Simulation summary

According to MACE-MPA-0 (machine-learned potential), monoclinic zirconium vanadium chromium nitride (Zr$_{4}$VCr$_{2}$N$_{7}$) in C2/m has a bulk modulus B of 212 GPa.